Simulation summary

Compound; Space group; Case; Theory; Remark; Result
loss of one Br atom from adsorbed MoO2Br2 to the Mo(321) surface, leaving MoO2Br* and Br*, at a bromine precoverage of 6.3 atoms per nm²; -; A = 1.11 nm²; rev-vdW-DF2; "this method missed its lab check on clean surfaces' barriers; the saddle has no imaginary mode on a rigid slab; the layer rearranges into a higher form than its reference, and a lower one may exist"; energy of the transition state relative to the gas-phase reactant -3.18 eV
3-atom Nb cluster on the bare, p(2×2)-reconstructed Ge(100) surface with buckled dimers; -; without surface reaction; PBEsol; "the same calculation in r2SCAN+rVV10 missed its lab check; may include a change of the surface itself; an atom lies within the surface; the program warned about an electronic state; the flat form isn't level"; energy of the heaped or upright form less the flat-lying form 0.06 eV
zirconium boride ZrB2; P6/mmm, #191; O bound to the Zr vacancy, O coordinated by 2 B; r2SCAN+rVV10 on rescaled r2SCAN geometries; not checked against measurements; "binding energy of interstitial O to the vacancy (positive if they attract, without zero-point energy) 1.74 eV; binding energy of interstitial O to the vacancy (positive if they attract, with zero-point energy from r2SCAN) 1.76 eV"
non-crystalline As2Se3; -; one CO2 molecule, at the minimum-energy site of one simulation cell, centre 2.37 Å from the closest atom of the guest-free glass, closest contact O···As = 2.97 Å; r2SCAN+rVV10; "not checked against measurements; a learned potential made the glass"; "solution energy (from the free gas, negative if bound) -0.09 eV; zero-point correction to the solution energy 0.02 eV"
pristine InP(110); -; "surface In atom (bonded to 3 P, and to I of the adsorbate; 0.2 Å below the adsorbate-free surface's top heavy atom; one of 2 alike) beside reacted SiH2I2 (split into H2ISi (on In and P) and I (on In)), adsorption density 0.68 nm⁻²"; r2SCAN ΔSCF on r2SCAN+rVV10 geometries; "its lab check passed, but had no case like this; its calibration, in a metal, may not carry over; other products may be lower"; core-level In 3d5/2 binding energy (from the vacuum level of the adsorbate-free surface, calibrated to one measured line) 449.34 eV
amorphous ternary oxide containing indium and gallium in a mole ratio of 1 to 5; -; "O atom (bonded to 3 Ga; 2.59 Å from the defect) at an O vacancy with one H 2.2 Å away (charge -1; as H on metal; the missing O was bonded to 3 Ga; the metals nearest to the vacant site are Ga at 1.5 Å, Ga at 1.6 Å, Ga at 2.2 Å, In at 3.2 Å and Ga at 3.4 Å)"; HSE06 on r2SCAN geometries; "such values missed their lab check; a learned potential made the glass; metals trap two of the electrons, and in HSE06 such forms are almost never as stable as charge +1"; quadrupole coupling C_Q of ¹⁷O 6.28 MHz
molybdenum nitride MoN; Pnma, #62; niobium-for-molybdenum substitution, element-rich limits at μi = μi(pure element) or where a vacancy formation energy reaches zero, other compounds neglected; RPBE on r2SCAN geometries; "not checked against measurements; the perfect host can distort, which makes this less sure"; "solution energy (Mo-rich, Nb from bulk Nb) -1.17 eV; solution energy (N-rich, Nb from bulk Nb) -1.61 eV"
H2F3⁻-mediated Si–N bond breaking in the Si(NH2)2(OH)-N(SiH3)2 cluster model of silicon nitride in water; -; microsolvated by 3 extra waters, 1 mol/L etchant, associative route, not the most favorable path found; LC-ωPBE-D3(BJ)/SMD//B3LYP-D4; "this method missed its lab check; the vibrations don't confirm a saddle; ωB97M-V's Si-N barriers are far below those from measured etch rates"; Gibbs energy barrier at 25 °C (largest rise from the reactants or any minimum reached first) 78.8 kJ/mol